Simulation summary

tetragonal ordered Mg₀.₆Zn₀.₄O [#139] by HSE06 hybrid DFT -> theoretical band gap 4.01 eV
monoclinic Cs₂PbBr₄ [#12], +2% biaxial strain in the (010) plane by HSE06 hybrid DFT -> theoretical minimum direct band gap 3.983 eV